First-principles data

LAK predicts that Mo2TiNb2 [I4/mmm, #139] has a density of states within about 0.2 eV of the Fermi level of 1.292 states/eV per atom.